formula; symmetry; system; method; result; measured
(10-11) Hf2Zr3N4 surface; P-3m1; d_slab = 10.9 Å; PBEsol; work function 3.5 eV; -
2H-molybdenum diselenide; -; Pt_Mo defect, 1 out of 8; HSE06; "theoretical widest DOS gap near the Fermi level EF 0.558 eV; theoretical electronic gap between occupied and empty levels 0.558 eV"; MoSe2 (P63/mmc): band gap = 1.1 eV (n-type)
(100) Pb2CdS3 surface; Immm; d_slab = 6.0 Å; PET-MAD-S 1.6 (machine-learned potential); γ_surf 0.7 J m-2; -
CoPdNi2; Cm; Ni_Co^{×} defect, 36-atom host supercell; PBEsol; "average DOS within approximately ±0.4 eV of the Fermi level 1.256 states/eV per atom; spin polarization P close to the Fermi level -63.21 %; total spin magnetic moment of the cell 28.46 μ_B; largest atomic spin magnetic moment 1.814 μ_B"; -